Computed values

According to r2SCAN, Pd5CuSe8 (#216) has an elastic constant (C11) of 113 GPa, an elastic constant (C12) of 80.7 GPa and an elastic constant (C44) of 24.3 GPa.

At the r2SCAN+rVV10 level, SnHgAg2TeSe3 (#8) shows an elastic constant (C46) of -0.2 GPa.

According to r2SCAN+rVV10, BiOF (#62) has an elastic constant (C44) of 20.6 GPa, an elastic constant (C55) of 31.4 GPa and an elastic constant (C66) of 54.2 GPa.

At the r2SCAN level, Hf2N2Te (Immm) shows an elastic constant (C11) of 240 GPa, an elastic constant (C12) of 90.2 GPa, an elastic constant (C13) of 69.8 GPa, an elastic constant (C22) of 243 GPa, an elastic constant (C23) of 69.7 GPa and an elastic constant (C33) of 184 GPa.

At the r2SCAN level, InBF4 (#62) shows an elastic constant (C11) of 27.1 GPa, an elastic constant (C12) of 21.9 GPa, an elastic constant (C13) of 12.6 GPa, an elastic constant (C22) of 26.3 GPa, an elastic constant (C23) of 11.8 GPa and an elastic constant (C33) of 25.0 GPa.

According to r2SCAN, Zn4PtRhSi2 (#187) has an elastic constant (C11) of 282 GPa, an elastic constant (C12) of 165 GPa, an elastic constant (C13) of 56.4 GPa, an elastic constant (C33) of 260 GPa and an elastic constant (C44) of 42.3 GPa.

According to r2SCAN, In5CuSc (#123) has an elastic constant (C11) of 99.4 GPa, an elastic constant (C12) of 36.9 GPa, an elastic constant (C13) of 58.4 GPa, an elastic constant (C33) of 89.6 GPa, an elastic constant (C44) of 12.4 GPa and an elastic constant (C66) of 26.0 GPa.

At the r2SCAN level, RhSn2 (I4/mcm) shows an elastic constant (C11) of 224 GPa, an elastic constant (C12) of 77.0 GPa, an elastic constant (C13) of 75.0 GPa, an elastic constant (C33) of 204 GPa, an elastic constant (C44) of 39.5 GPa and an elastic constant (C66) of 63.1 GPa.

According to r2SCAN, FeMn3N4 (#121) has an elastic constant (C11) of 197 GPa, an elastic constant (C12) of 137 GPa, an elastic constant (C13) of 129 GPa, an elastic constant (C33) of 204 GPa, an elastic constant (C44) of 67.9 GPa and an elastic constant (C66) of 73.4 GPa.

According to r2SCAN, NbTi2B4 (#71) has an elastic constant (C44) of 229 GPa, an elastic constant (C55) of 227 GPa and an elastic constant (C66) of 267 GPa.

At the r2SCAN+rVV10 level, Y4SbAs2P (#10) shows an elastic constant (C11) of 147 GPa, an elastic constant (C12) of 39.3 GPa, an elastic constant (C13) of 53.2 GPa, an elastic constant (C22) of 147 GPa, an elastic constant (C23) of 53.3 GPa and an elastic constant (C33) of 135 GPa.

At the r2SCAN level, Al6CoFe5 (#10) shows an elastic constant (C11) of 262 GPa, an elastic constant (C12) of 97.4 GPa, an elastic constant (C13) of 29.1 GPa, an elastic constant (C22) of 143 GPa, an elastic constant (C23) of 96.2 GPa and an elastic constant (C33) of 266 GPa.

According to r2SCAN+rVV10, Hg3(SeO4)(TeO3)2 (P21) has an elastic constant (C11) of 73.9 GPa, an elastic constant (C12) of 44.5 GPa, an elastic constant (C13) of 54.9 GPa, an elastic constant (C22) of 85.4 GPa, an elastic constant (C23) of 67.0 GPa and an elastic constant (C33) of 106 GPa.

At the r2SCAN level, YTiIr2Ga (I-4m2) shows an elastic constant (C11) of 172 GPa, an elastic constant (C12) of 140 GPa, an elastic constant (C13) of 139 GPa, an elastic constant (C33) of 249 GPa, an elastic constant (C44) of 17.0 GPa and an elastic constant (C66) of 58.2 GPa.

At the r2SCAN level, In3MnMg2S8 (#12) shows an elastic constant (C44) of 22.1 GPa, an elastic constant (C55) of 24.6 GPa, an elastic constant (C66) of 29.5 GPa, an elastic constant (C15) of -13.8 GPa, an elastic constant (C25) of 11.6 GPa and an elastic constant (C35) of -0.9 GPa.

At the r2SCAN level, GaHf4N2 (#63) shows an elastic constant (C11) of 297 GPa, an elastic constant (C12) of 144 GPa, an elastic constant (C13) of 137 GPa, an elastic constant (C22) of 284 GPa, an elastic constant (C23) of 142 GPa and an elastic constant (C33) of 314 GPa.